rev-vdW-DF2 gives individual Zr atom on a free-standing 1H-TaS$_{2}$ monolayer in which O occupies one S site of the upper S plane (remark: not checked against measurements) an E$_{b}$(top→bottom) through the sheet, referenced to the landing site of 3.60 eV and a bottom-to-top penetration barrier (E$_{b}$) from the as-landed adsorbed state of 3.11 eV.

B2GP-PLYP-D3(BJ)//ωB97X-D3(BJ) predicts that the gas-phase ion-pair formation e⁻ + ScH(iPr)2 → Sc(iPr)2⁺ (rearranged) + H⁻ + e⁻ (remark: not checked against measurements) has an E$_{th}$ (thermochemical, 0 K) of 7.46 eV.

HSE06 ΔSCF on r²SCAN+rVV10 geometries gives a Cl atom (bonded to 2 In of the surface) of reacted ZrCl4 (split into Cl3Zr (on In and O) and Cl (on In)) on (111)-oriented bixbyite In$_{2}$O$_{3}$ with a bare surface (adsorbate coverage of 0.56 per nm²) (remark: not checked against measurements; other products may be lower) a Cl 2p3/2 XPS chemical shift referenced to the Cl atom bonded to Zr in the free ZrCl$_{4}$ molecule of -2.73 eV.

RPBE//rev-vdW-DF2 gives the reaction Ni(CH2CHCH2)(Cp)* → Ni(CH2CCH2)(Cp)* + H* on Ni-terminated δ-Ni2Si(100) (axes b < a < c) precovered with 1.9 CH2CHCH2 per nm² (supercell area of 1.05 nm²) (remark: the layer rearranges into a higher form than its reference, and a lower one may exist; close to its periodic image, so may depend on the cell's size; DFT didn't follow the whole path) a transition-state energy relative to the gas-phase reactant of 1.94 eV.

harmonic transition-state theory on RPBE//rev-vdW-DF2 gives the reaction Rh(EtCp)(cod)* → Rh(EtCp)* + cod* on Rh(211) (cod: 1,5-cyclooctadiene) (remark: an adsorbate's ring lies on the surface, and has nearly left its metal; the barrier may be far too high, as the path may not begin at the reactant's lowest pose; DFT didn't follow the whole path) a log10 of the reverse reaction rate per site in s⁻¹ at unit coverages and 300 °C of -10.8.

HSE06 predicts that wz-ZnS with a cation-site Cd concentration of 8.33% (0 GPa, Zn$_{44}$Cd$_{4}$S$_{48}$ quasirandom supercell, single configuration) (remark: not checked against measurements) has a κ$_{⊥}$ (static, perpendicular to c, fixed strain) of 8.17, an ε$_{33}$^S (static) of 8.70, an ε∞ (E ⊥ c) of 5.08 and a high-frequency dielectric constant parallel to the c axis of 5.17.

transition-state theory on RPBE//r²SCAN+rVV10 predicts that the etch step (*O)Si(OH)3 + H2O(g) + NH3(g) → *OH + NH3(g) + Si(OH)4(g) (H2O breaking the last Si-O back bond, with NH3 as the proton's relay; once the site has reacted with 2 H2O) on SiO$_{2}$ (amorphous, OH surface density 4.1/nm²) (initial coordination shell of the reacting Si: 4 O at 1.60, 1.61, 1.63 and 1.64 Å, scissile bond 1.63 Å, supercell area 1.45 nm²) (remark: r2SCAN+rVV10 missed its lab check on barriers; a higher saddle may lie on the way; one patch of a glass that a learned potential made; one site of one small amorphous model; the reference surface relaxed to a lower form; the surface is metastable, as it has a lower form) has a log10 of the rate constant in s⁻¹ for passage from the adsorbed state through the TS at 25 °C of -10.3, a log10 of the rate constant in s⁻¹ for passage from the adsorbed state through the TS at 250 °C of -0.7 and a log10 of the rate constant in s⁻¹ for passage from the adsorbed state through the TS at 600 °C of 4.4.

r2SCAN gives a Zn atom (bonded to 4 O; to 5 O without the defect; 3.84 Å from the defect) at an O vacancy (charge +2; the missing O was bonded to 2 In and 2 Zn; nearest metals Zn at 1.7 Å, In at 2.2 Å, In at 2.3 Å, Zn at 2.9 Å and Zn at 3.2 Å) in amorphous In-Zn oxide (In:Zn = 1:2) (remark: not checked against measurements; a learned potential made the glass; without the cell's charged background, about 0.2 eV higher per unit of positive charge; with the core hole its sign may differ) an initial-state chemical shift of the Zn 1s binding energy from its mean in the defect-free film of 0.09 eV and an initial-state Zn 1s core-level binding energy shift relative to the same atom in the defect-free structure of 0.27 eV.